When GeP2O6F2 [P-3] (on the lattice of TiP2O6F2) is calculated with mBEEF (remark: doubtful), the orientationally averaged effective hole mass (harmonic average) is 3.044 m_0.

When Hf2ZrSnO8 [I-42m, #121] is calculated with SevenNet-0 (machine-learned potential) (remark: without LO-TO splitting), the maximum zone-center phonon frequency (no LO-TO splitting) is 685 cm⁻¹.